Simulation summary

## S$_4$V$_5$ [I4/m], N$_{S}$ defect, substitution level 1/12
r2SCAN meta-GGA results
lattice parameter a: 8.869 angstrom
lattice constant c: 3.142 angstrom
mean dopant-site bond length (CN = 6): 2.150 angstrom
per-atom volume change ΔV/V$_0$: -2.148 %

## ordered Mg$_{0.25}$Cd$_{0.5}$Zn$_{0.25}$Te [I$\bar{4}$]
DFT (PBEsol) results
lattice parameter a: 6.368 angstrom
lattice constant c: 12.76 angstrom

## Ge4SSe3 [Pm], Al substituting for Ge (site 4 of 4), 6.25% Al
r2SCAN+rVV10 results
lattice parameter a: 4.543 angstrom
length of lattice vector b: 3.744 angstrom
lattice constant c: 10.74 angstrom
mean dopant-site bond length (CN = 3): 2.462 angstrom
per-atom volume change ΔV/V$_0$: -0.960 %

## rocksalt NZr [Fm$\bar{3}$m], B$_{N}$ defect, 25% B-doped
DFT (PBEsol) results
lattice parameter a: 4.621 angstrom
mean dopant-site bond length (CN = 6): 2.310 angstrom
per-atom volume change ΔV/V$_0$: 4.415 %